Calculated properties

Formula	Case	Functional	Remark	Mean H-Co ICOHP (added H bonded to 3 Co, in an hcp hollow) [eV]	Mean H-Co bond order ICOBI (added H bonded to 3 Co, in an hcp hollow)
H-adsorbed Co(0001) (θ = 1.6 H/nm², initially adsorbate-free surface)	0.63 nm² surface cell	r2SCAN+rVV10	from a provisional projection	-1.39	0.19